Calculated properties

Q: What does PET-OMat-S (machine-learned potential) give for Nb2Mo3 (R-3m) (remark: without LO-TO splitting)?
A: The highest optical phonon frequency at Γ is 241 cm-1.

Task: estimate the HSE06+BSE result for BaCF (C2/m) ((001)-plane biaxial strain: -1.2%).
Answer: ground-state direct-exciton binding energy 1.296 eV, E_opt (first bright exciton) 4.138 eV and n_BSE(589 nm) 1.781

Q: What does M05-2X give for InKTe2 (I4/mcm)?
A: The calculated Eg is 4.13 eV.

Q: What does PBEsol give for CrCoO3 (R-3)?
A: The ΔHf is -1.53 eV/atom.

Task: estimate the PBEsol result for PdK2H2 (I4/mmm) (remark: doubtful).
Answer: static dielectric constant ε0 10.4

Task: estimate the HSE06 result for Na2PbSb2 (Ibam).
Answer: atomic volume 35.3 Å³ per atom

Task: estimate the PBEsol result for ReRb2CsO4 (I-4).
Answer: lowest zone-center optical phonon frequency (negative if imaginary) 50.51 cm-1, average ε∞ 3.325, isotropically averaged refractive index n(λ → ∞) 1.824 and signed birefringence (nε − nω) -0.038

Q: What does PBEsol give for MgAs2 (I4122)?
A: The harmonic mean of the directional hole effective masses is 0.242 m₀, the GH is 16.22 GPa, the E_Hill is 42.99 GPa, the c11 is 46.02 GPa and the c12 is 37.16 GPa.

Q: What does SevenNet-l3i5 (machine-learned potential) give for IrPbF6 (R-3)?
A: The ΔHf is -1.90 eV/atom.

Task: estimate the PBEsol result for PtCuBa2Ge6 (Amm2).
Answer: B0 77 GPa

Task: estimate the HLE16 result for ZnCdMg4O6 (P-3m1) (-1.6% uniaxial deformation along [0001]).
Answer: calculated direct band gap 3.315 eV

Task: estimate the MACE-MPA-0 (machine-learned potential) result for GaTlMg2Li2O6 (C2).
Answer: B0 113 GPa